{"compound": "AlMe2Cl adsorbed on bare GaSb(110)", "system": "coverage 0.63 per nm², intact", "method": "r2SCAN+rVV10", "shortest bond from adsorbate Al to surface Sb [Å]": 2.78, "shortest bond from adsorbate Cl to surface Ga [Å]": 2.49, "largest change in Al-Cl bond length on adsorption [Å]": 0.169, "largest change in Al-C bond length on adsorption [Å]": 0.029}